Simulation summary

compound  case  functional  remark  initial-state O 1s binding-energy shift (relative to its element's mean in the defect-free film) [eV]  initial-state O 1s binding-energy shift (relative to the same atom without the defect) [eV]
amorphous InGaZnO₄ with a low mass density of 4.75 g cm⁻³  O atom (bonded to 2 In, 1 Ga and 1 Zn; 3.10 Å from the defect) at an O vacancy (charge 0; the missing O was bonded to 2 In and 1 Zn; nearest metals Zn at 1.6 Å, In at 1.9 Å, In at 2.5 Å, Ga at 3.0 Å and Ga at 3.5 Å)  r2SCAN  not checked against measurements; a learned potential made the glass; with the core hole its sign may differ  0.44  0.17